Calculated properties

hydroxylated α-cristobalite SiO₂(101) (4.9 OH/nm², single silanols), etch step (*O)2Si(OH)2 + HF(g) → (*O)SiF(OH)2 + *OH (HF breaking the Si-O back bond; once the site has reacted with 1 H2O), 1.63 nm² cell by HSE06-D3(BJ)//r2SCAN+rVV10 (remark: r2SCAN+rVV10 missed its lab check on barriers) -> activation barrier (from the adsorbed state) 1.45 eV, transition-state energy (relative to the separated reactants) 0.81 eV, reverse barrier 1.17 eV